Simulation summary

We ran LAK on r2SCAN geometries on an In atom (neighbours O at 2.07, 2.10, 2.14 and 2.18 Å; nearest metal Ga at 2.90 Å; 3.94 Å from the defect) with the most spin in its sphere at an O vacancy holding one H (charge 0; as H on metal; the missing O was bonded to 1 In and 2 Ga; nearest metals Ga at 1.8 Å, In at 2.1 Å, Ga at 2.7 Å, Ga at 3.5 Å and Ga at 3.6 Å) in amorphous In-Ga-O with In:Ga = 1:5 (remark: a learned potential made the glass; it may ionize in a larger cell; this form is never the stable one in HSE06) and found that its s contribution to the local spin moment in the PAW sphere is 0.166 electrons, its p-orbital spin population in the atom's PAW sphere is 0.058 electrons and its spin-up minus spin-down d occupation in the atom's PAW sphere is 0.000 electrons. When the reaction HBr(g) → HBr(surface, split or whole) on initially bare amorphous InGaZnO4 surface at an adsorbed HBr coverage of 7.7 nm⁻² (periodic surface cell, 1.16 nm² in area) is calculated with RPBE//r2SCAN+rVV10 (remark: not checked against measurements; a rebuilt layer, which a real surface needn't reach; one patch of a glass that a learned potential made), the average reaction energy from zero to this coverage is -1.24 eV and the mean reaction energy between 6.0 nm⁻² and this coverage is -0.88 eV. We ran scalar-relativistic Hartree-Fock on a free pair of neutral magnesium and thallium atoms (lowest state found, impact parameter b = 0, vs. Ecm) (remark: not checked against measurements) and found that its distance of closest approach at 1000 eV is 0.564 Å and its distance of closest approach at 3000 eV is 0.3901 Å. When an O atom (bonded to 2 In and 1 Ga; 3.36 Å from the defect) at an O vacancy (charge 0; the missing O was bonded to 1 In, 1 Ga and 2 Zn; nearest metals In at 1.4 Å, Zn at 1.8 Å, Zn at 2.6 Å, Ga at 3.0 Å and Ga at 3.6 Å) in amorphous In-Ga-Zn oxide (In:Ga:Zn = 3:1:2) is calculated with r²SCAN (remark: such values missed their lab check; a learned potential made the glass), the C_Q (e²qQ/h) of ¹⁷O is 5.17 MHz and the electric-field-gradient (EFG) asymmetry η is 0.52. When an extra F atom in amorphous MoN (in one cell, at the highest saddle of the easiest endless path, with nearby atoms Mo 2.07, Mo 2.13, N 2.26, N 2.30, N 2.35, Mo 2.40, Mo 2.56 Å away, without zero-point energy) is calculated with PBEsol on rescaled r2SCAN geometries (remark: not checked against measurements; for H in metallic glasses such barriers are mostly above the measured ones; a learned potential made the glass), the per-atom activation energy of the permeation coefficient with F2 gas as the reference state is -0.54 eV. When Si-site Sc in β-silicon nitride in P63/m (q = -1) is calculated with r²SCAN (remark: such values missed their lab check; the frozen core may make Si's shifts 10 to 20% too large), the initial-state Si 2p core-level binding energy shift relative to the pristine crystal, averaged over 2 atoms at 3.0 Å from the defect center (lower value of 2 inequivalent site types at that distance) is -0.84 eV, the Si 2p BE(defective) − BE(pristine), initial state only, single atom, higher-valued of 2 kinds of site at 3.0 Å from the defect centre is -0.72 eV, the Si 2p binding energy shift from the defect-free crystal in the initial-state approximation, for one atom 3.1 Å from the defect centre (lower value of 2 site types at this distance) is -0.83 eV, the initial-state Si 2p core-level binding energy shift relative to the pristine crystal, averaged over 2 atoms at 3.1 Å from the defect center (higher value of 2 inequivalent site types at that distance) is -0.75 eV and the Si 2p ΔBE (initial state, defective minus perfect crystal, 2-atom average at 3.2 Å from the defect center) is -0.74 eV. We ran r2SCAN with semicore states on a Ga atom (bonded to 5 O at 1.84 to 2.32 Å) in amorphous In-Ga-Zn oxide (In:Ga:Zn = 1:2:1) (defect-free, quenched sample 3) (remark: such values missed their lab check; a learned potential made the glass) and found that its ⁷¹Ga QCC (C_Q) is -17.0 MHz. When the reaction AlClF2* → AlClF* + F* on Al-terminated Al3Ta(110) is calculated with optB88-vdW//rev-vdW-DF2 (remark: the same calculation in rev-vdW-DF2 missed its lab check; the top lies below the separated reactants or products), the forward activation barrier from the adsorbed reactant is 0.76 eV and the transition-state energy referenced to the vapor-phase reactant is -1.69 eV.